| Formula | Space group | Case | Theory | Remark | Result |
|---|---|---|---|---|---|
| Re (rhenium) | P63/mmc, no. 194 | cleavage along the (0001) plane, cut across the 2.23 Å interlayer gap | RPBE on rescaled r2SCAN geometries | not checked against measurements; in r2SCAN the structure is unstable, or nearly so, even before it's strained | ideal work of separation W_sep to create two unrelaxed surfaces 5.41 J m-2; critical stress σc for rigid cleavage, estimated at the r²SCAN peak-stress opening 40.4 GPa |
| MgAl2O4 (magnesium aluminum oxide) | Fd-3m, no. 227 | cleavage along the (100) plane, spinel structure, cut between atomic planes 0.90 Å apart, O outermost on one side and Mg on the other | r2SCAN+rVV10 on r2SCAN geometries | not checked against measurements; may depend on the slab's thickness | ideal work of separation W_sep to create two unrelaxed surfaces 6.10 J m-2 |